When chalcopyrite CdGeAs$_2$ (start: r²SCAN, carriers: holes) is calculated with G0W0 from r²SCAN, the single-shot GW effective mass of holes in the lightest direction is 0.10 m_0, the G0W0 hole effective mass along the heaviest direction is 0.35 m_0, the assured G0W0 hole DOS effective mass is 0.21 m_0, the G₀W₀ valence-band complexity factor is 1.1 and the assured p-type complexity factor calculated with G0W0 is 1.1.

We ran G0W0 from r²SCAN on Na$_3$HTe (Pm$\bar{3}$m) (start: r²SCAN, carriers: holes) and found that its single-shot GW effective mass of holes in the lightest direction is 0.93 m_0, its G0W0 hole effective mass along the heaviest direction is 0.93 m_0, its p-type DOS effective mass m$_d$* at the G₀W₀ level is 2.42 m_0, its assured G0W0 hole DOS effective mass is 2.05 m_0, its G₀W₀ valence-band complexity factor is 4.2 and its assured p-type complexity factor calculated with G0W0 is 3.3.

When ZrSnSi$_2$Se$_6$ (P312) (start: r²SCAN, carriers: holes) is calculated with G0W0 from r²SCAN, the single-shot GW effective mass of holes in the lightest direction is 0.68 m_0, the G0W0 hole effective mass along the heaviest direction is 1.13 m_0, the assured G0W0 hole DOS effective mass is 3.08 m_0, the G₀W₀ valence-band complexity factor is 9.7 and the assured p-type complexity factor calculated with G0W0 is 8.9.

We ran G0W0 from r²SCAN on HfW$_2$O$_8$ (P$\bar{3}$m1) (start: r²SCAN, carriers: holes) and found that its single-shot GW effective mass of holes in the lightest direction is 3.87 m_0, its G0W0 hole effective mass along the heaviest direction is 5.49 m_0, its assured G0W0 hole DOS effective mass is 5.71 m_0, its G₀W₀ valence-band complexity factor is 5.7 and its assured p-type complexity factor calculated with G0W0 is 1.9.

We ran G0W0 from r²SCAN on Pb$_2$CdGeTe$_4$ (R$\bar{3}$m) (start: r²SCAN, carriers: holes) and found that its single-shot GW effective mass of holes in the lightest direction is 0.28 m_0, its G0W0 hole effective mass along the heaviest direction is 0.85 m_0, its assured G0W0 hole DOS effective mass is 0.49 m_0, its G₀W₀ valence-band complexity factor is 1.6 and its assured p-type complexity factor calculated with G0W0 is 1.6.

When Mg$_2$InSbTe$_2$ (P3m1) (start: r²SCAN, carriers: holes) is calculated with G0W0 from r²SCAN, the single-shot GW effective mass of holes in the lightest direction is 0.15 m_0, the assured G0W0 hole DOS effective mass is 0.52 m_0, the G₀W₀ valence-band complexity factor is 3.5 and the assured p-type complexity factor calculated with G0W0 is 3.5.

When W$_7$Te$_{12}$S$_{14}$ (P3) (start: r²SCAN, carriers: holes) is calculated with G0W0 from r²SCAN, the single-shot GW effective mass of holes in the lightest direction is 0.61 m_0, the G0W0 hole effective mass along the heaviest direction is 7.68 m_0, the assured G0W0 hole DOS effective mass is 4.02 m_0, the G₀W₀ valence-band complexity factor is 9.8 and the assured p-type complexity factor calculated with G0W0 is 9.8.

When Ca2In4As3P (P3m1) (start: r²SCAN, carriers: holes) is calculated with G0W0 from r²SCAN, the single-shot GW effective mass of holes in the lightest direction is 0.08 m_0, the G0W0 hole effective mass along the heaviest direction is 0.78 m_0, the assured G0W0 hole DOS effective mass is 0.36 m_0, the G₀W₀ valence-band complexity factor is 2.5 and the assured p-type complexity factor calculated with G0W0 is 2.5.

We ran G0W0 from r²SCAN on HfGe$_2$O$_6$ (P4$_2$/mnm) (start: r²SCAN, carriers: holes) and found that its single-shot GW effective mass of holes in the lightest direction is 1.99 m_0, its G0W0 hole effective mass along the heaviest direction is 2.49 m_0, its assured G0W0 hole DOS effective mass is 2.25 m_0, its G₀W₀ valence-band complexity factor is 1.1 and its assured p-type complexity factor calculated with G0W0 is 1.1.

We ran G0W0 from r²SCAN on Y$_2$Zr$_4$O$_{11}$ (Cm) (start: r²SCAN, carriers: holes) and found that its single-shot GW effective mass of holes in the lightest direction is 1.03 m_0, its G0W0 hole effective mass along the heaviest direction is 7.62 m_0, its assured G0W0 hole DOS effective mass is 2.16 m_0, its G₀W₀ valence-band complexity factor is 2.8 and its assured p-type complexity factor calculated with G0W0 is 1.7.

When RuP$_4$ (P4$_1$2$_1$2) (start: r²SCAN, carriers: holes) is calculated with G0W0 from r²SCAN, the single-shot GW effective mass of holes in the lightest direction is 0.56 m_0, the G0W0 hole effective mass along the heaviest direction is 1.38 m_0, the assured G0W0 hole DOS effective mass is 1.19 m_0, the G₀W₀ valence-band complexity factor is 3.4 and the assured p-type complexity factor calculated with G0W0 is 1.2.

We ran G0W0 from r²SCAN on Ag3HgVO4 (P1) (start: r²SCAN, carriers: holes) and found that its single-shot GW effective mass of holes in the lightest direction is 0.55 m_0, its G0W0 hole effective mass along the heaviest direction is 1.38 m_0, its assured G0W0 hole DOS effective mass is 1.02 m_0, its G₀W₀ valence-band complexity factor is 1.3 and its assured p-type complexity factor calculated with G0W0 is 1.3.